Simulation summary

[ωB97M-V//ωB97X-D3(BJ)] the gas-phase dissociation HfOBr2⁻ → HfBr2⁻ + O (remark: not checked against measurements): D(0 K) = 7.97 eV